First-principles data

crystal & space group & functional & electronic DOS in a window of about ±0.4 eV centered on the Fermi energy [states/eV per atom] & spin polarization near E_F [%] & largest local magnetic moment (spin contribution) [μ_B] \\
\hline
CoFeB2 & I-4m2, No. 119 & GGA-PBEsol & 0.599 & -37.50 & 1.431 \\